DFT results

Q: What does TM give for cubic Au1 Mg1 Sb1 (F-43m) (biaxial ε_∥ = -2%, (001) plane)?
A: The density of states N(E) averaged over approximately E_F ± 0.2 eV is 0.163 states/eV per atom, the average Fermi velocity is 6.470 10⁵ m/s, the E(ε) − E(0) is 4.525 meV per atom and the mean in-plane stress (negative in compression) is -1.677 GPa.

Q: What does GGA-PBEsol give for Ti3NbCu2 (P4/mmm) (+2.4% biaxial strain in the (100) plane, other dimensions held)?
A: The density of states N(E) averaged over approximately E_F ± 0.2 eV is 1.557 states/eV per atom and the mean in-plane stress (negative in compression) is 5.686 GPa.

Q: What does rVV10 give for tetragonal Hf2 Ru1 Ti1 (P4/mmm) (+1.5% equibiaxial strain in (001), other strain components zero)?
A: The density of states N(E) averaged over approximately E_F ± 0.2 eV is 1.361 states/eV per atom and the average Fermi velocity is 2.762 10⁵ m/s.

Task: estimate the GGA-PBEsol result for hexagonal In1 N1 Zr2 (P6_3/mmc) (biaxial ε_∥ = +1.6%, (0001) plane).
Answer: density of states N(E) averaged over approximately E_F ± 0.2 eV 0.430 states/eV per atom and mean in-plane stress (negative in compression) 3.702 GPa

Q: What does GGA-PBEsol give for Co3Si (Pm-3m)?
A: The density of states N(E) averaged over approximately E_F ± 0.2 eV is 1.376 states/eV per atom, the average Fermi velocity is 1.929 10⁵ m/s, the spin polarization P close to the Fermi level is -33.88 %, the arithmetic mean of the Voigt and Reuss shear moduli is 135.2 GPa, the Hill Young's modulus E_H is 346.4 GPa and the stiffness matrix element C11 is 379.0 GPa.

Task: estimate the WC result for hexagonal Cu3 Sn1 (P6_3/mmc) (biaxial ε_∥ = +2.4%, (11-20) plane).
Answer: density of states N(E) averaged over approximately E_F ± 0.2 eV 0.286 states/eV per atom

Task: estimate the DFT-LDA result for trigonal Re1 S2 Se2 Sn1 (P-3m1).
Answer: density of states N(E) averaged over approximately E_F ± 0.2 eV 0.641 states/eV per atom, spin polarization P close to the Fermi level 41.04 % and largest single-site spin moment (m_max) 0.664 μB

Q: What does rSCAN give for tetragonal C1 Co2 Li1 Rh1 (P4/mmm)?
A: The density of states N(E) averaged over approximately E_F ± 0.2 eV is 0.565 states/eV per atom, the spin polarization P close to the Fermi level is -27.86 % and the largest single-site spin moment (m_max) is 1.643 μB.

Task: estimate the optPBE-vdW result for triclinic Ge1 Pt4 (P-1).
Answer: density of states N(E) averaged over approximately E_F ± 0.2 eV 0.635 states/eV per atom

Q: What does vdW-DF-cx give for hexagonal Pb1 Pd2 (P6_3/mmc) (remark: doubtful: the average over energy may be far from the value at the Fermi level itself, and can even change the other way)?
A: The density of states N(E) averaged over approximately E_F ± 0.2 eV is 0.523 states/eV per atom.

Task: estimate the HSE03 result for PdTi (Pm-3m) (at 16 GPa).
Answer: density of states N(E) averaged over approximately E_F ± 0.2 eV 1.004 states/eV per atom and average Fermi velocity 5.078 10⁵ m/s

Q: What does revTPSS give for orthorhombic Fe1 Ru3 (Pmm2)?
A: The density of states N(E) averaged over approximately E_F ± 0.2 eV is 0.943 states/eV per atom and the average Fermi velocity is 4.199 10⁵ m/s.

Task: estimate the vdW-DF3-opt1 result for monoclinic Ge1 Hf2 Pt1 (P2_1/m).
Answer: density of states N(E) averaged over approximately E_F ± 0.2 eV 0.648 states/eV per atom

Q: What does HSE give for Pd3In2Sn3 (R-3m)?
A: The density of states N(E) averaged over approximately E_F ± 0.2 eV is 0.314 states/eV per atom.

Q: What does GGA-PBEsol give for tetragonal Ag5 Lu4 Zr1 (P4/mmm) (+5.4% [001]/[110] shear strain)?
A: The density of states N(E) averaged over approximately E_F ± 0.2 eV is 0.778 states/eV per atom, the E(ε) − E(0) is 8.367 meV per atom and the shear component of the stress tensor is 2.436 GPa.

Q: What does r²SCAN give for tetragonal Au2 Ca1 Sn7 (I4/mmm)?
A: The density of states N(E) averaged over approximately E_F ± 0.2 eV is 0.425 states/eV per atom.

Task: estimate the HSE result for Ba3LaCu4 (P4/mmm) (on the lattice of Ba3LaAu4).
Answer: density of states N(E) averaged over approximately E_F ± 0.2 eV 0.770 states/eV per atom

Q: What does N12 give for Ti2MnRh2CoAl2 (P-4m2)?
A: The density of states N(E) averaged over approximately E_F ± 0.2 eV is 0.300 states/eV per atom.

Task: estimate the GGA-PBEsol result for L1₁-ordered PtCu (-1.5% uniaxial deformation along [11-20], cell otherwise fixed).
Answer: density of states N(E) averaged over approximately E_F ± 0.2 eV 0.417 states/eV per atom, average Fermi velocity 7.580 10⁵ m/s, E(ε) − E(0) 3.932 meV per atom and uniaxial tensile stress (negative in compression) -6.263 GPa

Task: estimate the DFT-LDA result for tetragonal Cr1 Pt5 (P4/mmm) (biaxial ε_∥ = -1%, (001) plane).
Answer: density of states N(E) averaged over approximately E_F ± 0.2 eV 1.230 states/eV per atom and largest single-site spin moment (m_max) 0.000 μB

Q: What does MS2 give for rocksalt HgO (pressure: 16 GPa)?
A: The density of states N(E) averaged over approximately E_F ± 0.2 eV is 0.349 states/eV per atom and the average Fermi velocity is 3.453 10⁵ m/s.

Task: estimate the DFT-LDA result for tetragonal Au2 Cu1 Ta1 (P4/mmm).
Answer: density of states N(E) averaged over approximately E_F ± 0.2 eV 0.513 states/eV per atom and average Fermi velocity 6.353 10⁵ m/s

Task: estimate the r2SCAN+rVV10 result for trigonal Mo1 O2 Si1 (P3m1).
Answer: density of states N(E) averaged over approximately E_F ± 0.2 eV 0.300 states/eV per atom and average Fermi velocity 5.878 10⁵ m/s

Task: estimate the r²SCAN result for monoclinic Se4 Si3 (C2/m) (same cell size and shape as Ge3Se4).
Answer: density of states N(E) averaged over approximately E_F ± 0.2 eV 0.297 states/eV per atom